Simulation summary

Q: What does r²SCAN give for migration of the Ru interstitial in WSi2 [I4/mmm] (remark: not checked against measurements; may not be converged with the cell's size)?
A: The formation energy of the highest transition state for Ru migration, referenced to bulk Ru is 8.26 eV.

Q: What does r²SCAN give for migration of the Al interstitial in MoSi2 [I4/mmm] (remark: not checked against measurements; may not be converged with the cell's size)?
A: The formation energy of the highest transition state for Al migration, referenced to bulk Al is 6.00 eV.

Task: estimate the PBEsol on r2SCAN geometries result for migration of the Ru interstitial in Hf [P63/mmc] (remark: not checked against measurements; a lower path may be missing).
Answer: formation energy of the highest transition state for Ru migration, referenced to bulk Ru 1.91 eV

Task: estimate the r²SCAN result for migration of the Ag interstitial in TiB2 [P6/mmm] (remark: not checked against measurements; may not be converged with the cell's size).
Answer: formation energy of the highest transition state for Ag migration, referenced to bulk Ag 13.97 eV

Q: What does PBEsol on r2SCAN geometries give for migration of the Co interstitial in Ta [P42/mnm] (remark: not checked against measurements)?
A: The formation energy of the highest transition state for Co migration, referenced to bulk Co is 2.34 eV.

Task: estimate the r²SCAN result for migration of the Co interstitial in Ti [P63/mmc] (remark: not checked against measurements; a lower path may be missing).
Answer: formation energy of the highest transition state for Co migration, referenced to bulk Co 1.33 eV

Task: estimate the r²SCAN result for migration of the Co interstitial in ZrB2 [P6/mmm] (remark: not checked against measurements; may not be converged with the cell's size).
Answer: formation energy of the highest transition state for Co migration, referenced to bulk Co 7.85 eV

Task: estimate the RPBE on r2SCAN geometries result for migration of the Co interstitial in W [Pm-3n] (remark: not checked against measurements).
Answer: formation energy of the highest transition state for Co migration, referenced to bulk Co 5.08 eV

Q: What does PBEsol on r2SCAN geometries give for migration of the Ag interstitial in Zr [P63/mmc] (remark: not checked against measurements)?
A: The formation energy of the highest transition state for Ag migration, referenced to bulk Ag is 2.56 eV.

Task: estimate the PBEsol on r2SCAN geometries result for migration of the Cu interstitial in HfB2 [P6/mmm] (remark: not checked against measurements; may not be converged with the cell's size).
Answer: formation energy of the highest transition state for Cu migration, referenced to bulk Cu 9.85 eV